Simulation summary

| Crystal | Case | Theory | Remark | Result |
|---|---|---|---|---|
| alpha-cristobalite SiO2 (101) surface carrying 4.9 × 10¹⁴ single silanols/cm² | band of the O-H stretch of weakly hydrogen-bonded OH bonded to Si (one mode per cell) at the reacting site after the step O-H* + SiMe3(NEt2) → O-SiMe2(NEt2)* + CH4, cell area 1.6 nm² | rev-vdW-DF2 | the product may have lower forms | average interatomic distance in the bonds that stretch 0.979 Å |
| bare Ru(0001) surface | band of the symmetric Ru-Si stretch of SiH bonded to three Ru (one mode per cell) at the reacting site before the step SiH3* → SiH2* + H* (earlier: SiH4 dissociates at its bond to H), cell area 1.0 nm² | rev-vdW-DF2 | other bonds also changed, which the equation doesn't show | average interatomic distance in the bonds that stretch 2.366 Å |
| (0001)-oriented α-Al2O3 with a hydroxylated surface (15.3 bridging OH sites/nm²) | band of the Hf-O stretch of O bonded to two Al and Hf (mixed with the Al-O stretch of O bonded to two Al and Hf; one mode per cell) at the reacting site after the step O-H* + HfBr4 → O-HfBr3* + HBr, cell area 1.4 nm² | rev-vdW-DF2 | the product may have lower forms | average interatomic distance in the bonds that stretch 1.980 Å |
| bare Rh(111) surface | band of the symmetric Rh-O stretch of OH bonded to three Rh (one mode per cell) at the reacting site after the step H2O → OH* + H* (H2O dissociates at a bond to H), cell area 1.0 nm² | r2SCAN+rVV10 | the product may have lower forms | average interatomic distance in the bonds that stretch 2.137 Å; bond-parallel Cartesian force constant k_∥ between the two bonded atoms 4.8 eV/Å² |
| β-Si3N4(0001) (NH2: 6.0 nm⁻², NH: 6.0 nm⁻²) | band of the antisymmetric Si-N stretch of NH bonded to two Si (2 modes per cell) at the reacting site after the step N-H* + HfI4 → N-HfI3* + HI, cell area 1.5 nm² | rev-vdW-DF2 | the product may have lower forms | average interatomic distance in the bonds that stretch 1.716 Å |
| bare Ir(111) surface | band of the antisymmetric C-H stretch of CH3 bonded to Si (6 modes per cell) at the reacting site after the step SiHMe3 → SiMe3* + H*, cell area 1.0 nm² | rev-vdW-DF2 | the product may have lower forms | average interatomic distance in the bonds that stretch 1.105 Å |
| hydroxylated (-111)-oriented monoclinic HfO2 surface with 2.3 × 10¹⁴ terminal and 2.3 × 10¹⁴ bridging OH per cm² | band of the Hf-O stretch of OH bonded to two Hf (one mode per cell) at the reacting site after the step O-H* + MoOCl4 → O-MoOCl3* + HCl, cell area 1.3 nm² | r2SCAN+rVV10 | other bonds also changed, which the equation doesn't show; the product may have lower forms | average interatomic distance in the bonds that stretch 2.067 Å; bond-parallel Cartesian force constant k_∥ between the two bonded atoms 9.3 eV/Å² |
| amorphous InGaZnO4 surface with 6.9 OH groups per nm² | band of the O-H stretch of OH bonded to Ga and In (one mode per cell) at the reacting site before the step O-H* + O-HfCl3* → (O)2HfCl2* + HCl (earlier: HfCl4 binds at O-H and loses Cl as HCl), cell area 1.2 nm² | GGA-PBEsol | one small patch, and a learned potential made the glass | average interatomic distance in the bonds that stretch 0.975 Å |